r2SCAN+rVV10 predicts that the etch step (*O)2Si(OH)2 + HF(g) + NH3(g) → (*O)SiF(OH)2 + *OH + NH3(g) (HF breaking the Si-O back bond, with NH3 as the proton's relay) on α-quartz SiO2(0001) with 9.7 geminal silanols per nm² (1.44 nm² cell) (remark: a proton is already shared or passed in the adsorbed state) has a zero-point correction to the co-adsorption energy of both molecules before reaction of 0.22 eV.
r2SCAN+rVV10 gives the etch step *GaF2 + *N + HF(g) + H2O(g) → *GaF2-F + *N-H + H2O(g), where F is shared with Ga (HF splitting its H-F bond over GaF2 and N, with H2O as the proton's relay) on GaN(0001), with three F for every four top Ga atoms (1.05 nm² cell) (remark: the polar slab has an unscreened field) a zero-point correction to the co-adsorption energy of both molecules before reaction of 0.21 eV.